When the recoil ejection of F from the surface of Si(110), with one H on each top Si atom, then modified (added HF: 1.6 per nm²) (kick along the outward normal to the F atom, which has 1 F-Si bond to the surface and is outermost, 1.25 nm² cell at 0 K, one trajectory after a recoil of 5.33 eV) is calculated with r2SCAN molecular dynamics (remark: may be off, as the trajectory didn't conserve energy well), the gain in potential energy (at 7.59 fs) is 1.07 eV, the gain in potential energy (at 16.38 fs) is 2.29 eV, the gain in potential energy (at 31.38 fs) is 2.69 eV, the gain in potential energy (at 62.88 fs) is 3.57 eV, the gain in potential energy (at 109.38 fs) is 3.99 eV and the gain in potential energy (at 158.88 fs) is 3.95 eV. We ran r2SCAN molecular dynamics on the recoil ejection of OSiF2(OH) from the surface of a-SiO2 with free OH (reconstructed) + 5.5 HF nm⁻² (OSiF2(OH) launched as a whole with 14.4 eV along the outward normal, its O having 1 bond to surface Si and lying 2.54 Å below the outermost atom, 1.45 nm² surface cell, T = 0 K, single trajectory) (remark: a learned potential made the glass) and found that its gain in potential energy (at 10.3 fs) is 1.75 eV, its gain in potential energy (at 20.8 fs) is 3.59 eV, its gain in potential energy (at 34.3 fs) is 6.12 eV, its gain in potential energy (at 49.3 fs) is 8.58 eV, its gain in potential energy (at 71.8 fs) is 10.11 eV and its gain in potential energy (at 101.8 fs) is 9.39 eV. We ran r2SCAN molecular dynamics on one impact of a neutral 15 eV Ar atom on chlorinated monoclinic HfO2(-111) with 2.3 terminal and 6.9 bridging Cl per nm² (incident along the surface normal, impact point 0.1 Å from the centre of the widest gap among the topmost atoms, path 0.14 Å from O at 0.6 Å below the top and 1.89 Å from Hf at 0.1 Å below the top, substrate at 0 K, depths relative to the highest host atom, positive downward) (remark: the total energy wasn't well conserved; one trajectory, not a mean) and found that its gain in potential energy (at 53.7 fs) is 8.71 eV, its gain in potential energy (at 58.9 fs) is 9.20 eV, its gain in potential energy (at 132.3 fs) is 10.48 eV, its gain in potential energy (at 195.3 fs) is 7.22 eV, its gain in potential energy (at 219.3 fs) is 7.34 eV and its gain in potential energy (at 267.3 fs) is 6.18 eV.